{"formula": "NiAs-type TiS", "case": "uniaxial [11-20] strain of +3%", "xc": "SevenNet-0 (machine-learned potential)", "wavenumber of the lowest-lying optical phonon at the Brillouin zone centre (negative if imaginary) [cm^-1]": 169.1}
{"formula": "marcasite-type RuAs2", "case": "under uniaxial strain of +1.5% in the [010] direction, other dimensions fixed", "xc": "SevenNet-0 (machine-learned potential)", "wavenumber of the lowest-lying optical phonon at the Brillouin zone centre (negative if imaginary) [cm^-1]": 66.91}
{"formula": "Sc5YN6", "sg": "C2/m, #12", "xc": "PET-MAD-S 1.6+D3(BJ) (machine-learned potential)", "wavenumber of the lowest-lying optical phonon at the Brillouin zone centre (negative if imaginary) [cm^-1]": 165.1}
{"formula": "WC-type NbN", "case": "+1.5% biaxial strain parallel to (0001)", "xc": "DFT-PBEsol", "wavenumber of the lowest-lying optical phonon at the Brillouin zone centre (negative if imaginary) [cm^-1]": 505.3}
{"formula": "Bi2S3", "case": "2D form, ε_biax = -1% in plane", "xc": "DFT-r2SCAN", "wavenumber of the lowest-lying optical phonon at the Brillouin zone centre (negative if imaginary) [cm^-1]": 31.25}
{"formula": "Pb2SnCd2Te5", "sg": "R3m, #160", "xc": "PET-MAD-S 1.6 (machine-learned potential)", "wavenumber of the lowest-lying optical phonon at the Brillouin zone centre (negative if imaginary) [cm^-1]": 26.56}
{"formula": "RbPbI2Br", "sg": "P4/mmm, #123", "case": "4 GPa", "xc": "DFT-PBEsol", "wavenumber of the lowest-lying optical phonon at the Brillouin zone centre (negative if imaginary) [cm^-1]": -32.58}
{"formula": "zinc-blende Si0.5Ge0.5", "sg": "F-43m, #216", "case": "+0.8% biaxial strain parallel to (110)", "xc": "Tersoff (force field)", "wavenumber of the lowest-lying optical phonon at the Brillouin zone centre (negative if imaginary) [cm^-1]": 437.3}
{"formula": "orthorhombic SiSe2", "sg": "Ibam", "xc": "PET-OMat-S+D3(BJ) (machine-learned potential)", "wavenumber of the lowest-lying optical phonon at the Brillouin zone centre (negative if imaginary) [cm^-1]": 58.26}
{"formula": "ordered Al0.75In0.25", "sg": "Pm-3m, #221", "xc": "DFT-PBE", "wavenumber of the lowest-lying optical phonon at the Brillouin zone centre (negative if imaginary) [cm^-1]": 78.46}
{"formula": "TiCo2Al", "sg": "P4/mmm, #123", "case": "under uniaxial strain of -2.4% in the [001] direction, other dimensions fixed", "xc": "DFT (LDA)", "wavenumber of the lowest-lying optical phonon at the Brillouin zone centre (negative if imaginary) [cm^-1]": 209.5}
{"formula": "rutile SnO2", "case": "under uniaxial strain of +3% in the [001] direction, other dimensions fixed", "xc": "DFT-PBEsol", "wavenumber of the lowest-lying optical phonon at the Brillouin zone centre (negative if imaginary) [cm^-1]": 123.4}
{"formula": "ordered AlP0.5As0.5", "sg": "R3m, #160", "xc": "SevenNet-l3i5 (machine-learned potential)", "wavenumber of the lowest-lying optical phonon at the Brillouin zone centre (negative if imaginary) [cm^-1]": 90.14}
{"formula": "YAlO3", "sg": "Imma, #74", "xc": "DFT-r2SCAN", "wavenumber of the lowest-lying optical phonon at the Brillouin zone centre (negative if imaginary) [cm^-1]": 103.2}
{"formula": "Cd7SeSTe5", "sg": "Cm", "xc": "Stillinger-Weber (force field)", "wavenumber of the lowest-lying optical phonon at the Brillouin zone centre (negative if imaginary) [cm^-1]": 50.74}
{"formula": "LaTaO4", "sg": "P-4m2, #115", "xc": "SevenNet-l3i5 (machine-learned potential)", "wavenumber of the lowest-lying optical phonon at the Brillouin zone centre (negative if imaginary) [cm^-1]": -194.5}